Y$_{4}$STe$_{5}$ (space group C2/m)
functional: GGA-PBEsol
elastic Debye temperature: 200.2 K

BaMn$_{2}$F$_{6}$ (space group P$\bar{3}$1m), spins up-up-down
functional: GGA-PBEsol
largest spin moment on one atom: 4.549 μB
energy relative to the parallel start: -0.141 meV per Mn atom

YRhH6 (space group R-3m)
functional: GGA-PBEsol
formation energy: -0.5 eV per atom

LuRu$_{2}$GaC (space group Cmcm)
functional: vdW-DF2
remark: doubtful: it includes the strain energy of another functional's geometry
formation energy: -0.2 eV per atom

LuCu$_{2}$Ni$_{2}$In (space group P$\bar{4}$m2)
functional: GGA-PBEsol
volume: 14 Å³ per atom

IrTl$_{2}$BiO$_{8}$ (space group Cmmm)
functional: LAK
remark: doubtful: it includes the strain energy of another functional's geometry
formation energy: -0.9 eV per atom

CrPt$_{5}$ (space group P4/mmm)
functional: GGA-PBEsol
elastic Debye temperature: 309.0 K

Mg$_{4}$Zn$_{2}$Se$_{5}$Te (space group P3m1)
functional: r²SCAN
calculated band gap: 1.5 eV

ScBiO$_{4}$ (space group Cmmm), -0.5% biaxial strain in the (010) plane
functional: GW (G0W0@HSE06)
calculated smallest direct gap: 2.536 eV
median energy of the optical transitions: 9.001 eV

BaMnOsO$_{6}$ (space group P312), spins up-up-down
functional: TM
largest spin moment on one atom: 2.686 μB

TmCuGe (space group P63mc)
functional: GGA-PBEsol
density of states within about 0.2 eV of the Fermi level: 2.840 states/eV per atom
spin polarisation near the Fermi level: -85.12 %
largest spin moment on one atom: 1.460 μB

C$_{14}$H$_{14}$N$_{4}$O$_{4}$ (space group P$\bar{1}$), +4.5% biaxial strain in the (100) plane
functional: rVV10
remark: doubtful
hole mass (harmonic mean over directions): 8.831 m_e